Within r²SCAN, Cs2CrO3 (space group Cmcm, #63) is found to have a crystal density of 5.27 g/cm^3 and a cohesive energy (E_coh) of 4.15 eV/atom.
Within r²SCAN, Hf2Zr3N (space group P63/mmc) is found to have a crystal density of 9.19 g/cm^3, a cohesive energy (E_coh) of 6.40 eV/atom and a N(E_F) of 0.88 per eV per atom.
Within PBE, LaIr3Zn4 (space group P4/mmm, #123) is found to have a crystal density of 10.92 g/cm^3, a ΔE vs. competing phases of 114 meV per atom, a cohesive energy (E_coh) of 4.11 eV/atom and a N(E_F) of 0.35 per eV per atom.
RbBrCl2 (space group Cccm, #66) was studied in r²SCAN, where its crystal density equals 2.66 g/cm^3, its ΔE vs. competing phases equals 68 meV per atom and its cohesive energy (E_coh) equals 2.32 eV/atom.
Within r2SCAN+U, K2AuCrF6 (space group P-3m1, #164) is found to have a crystal density of 4.12 g/cm^3 and a ΔE vs. competing phases of 191 meV per atom.
Within r2SCAN+U, Al2VO4 (space group Imma, #74) is found to have a crystal density of 4.17 g/cm^3 and a ΔE vs. competing phases of 59 meV per atom.
Within r²SCAN, KLuCdF6 (space group P-3, #147) is found to have a crystal density of 6.01 g/cm^3 and a cohesive energy (E_coh) of 4.73 eV/atom.
CsTaSe3 (space group Cmc2_1, #36) was studied in r2SCAN+rVV10, where its crystal density equals 6.06 g/cm^3, its ΔE vs. competing phases equals -38 meV per atom and its cohesive energy (E_coh) equals 4.62 eV/atom.